When substitutional Y on the Si site (YSi) in β-Si3N4 (charge 0, spin 1/2, about Cs symmetry, nucleus: N with 3 Si at 1.75 to 1.78 Å, 2.84 Å from the atom with the most spin, mean of 2 alike) is calculated with r2SCAN on HSE06 geometries (remark: in a test radical the isotropic part was over 25% off the all-electron value), the isotropic ¹⁴N hyperfine coupling a is 9.16 MHz and the axial ¹⁴N hyperfine coupling b (A∥ = a + 2b) is 5.61 MHz.